## LaKSiS4 in P2_1/m
HSE06 results
computed smallest valence-to-conduction band separation at the same k-point: 3.61 eV
computed band gap in the presence of spin-orbit coupling: 3.54 eV

## La4PN2 in Cmcm
r²SCAN results
cell volume per atom: 22.4 Å³/atom

## intermetallic Ca5In2Sn in I4/mcm
r²SCAN results
shear modulus G: 17.8 GPa
E: 44.7 GPa
Poisson's coefficient ν: 0.25
calculated density: 3.51 g/cm^3
bulk modulus: 29.6 GPa
Ranganathan–Ostoja-Starzewski anisotropy index: 1.0

## potassium lithium yttrium chloride (KLi2YCl6) in R3
r2SCAN+rVV10 results
shortest Li–Cl distance: 2.46 Å
shortest Y–Cl distance: 2.65 Å
shortest K–Cl distance: 2.97 Å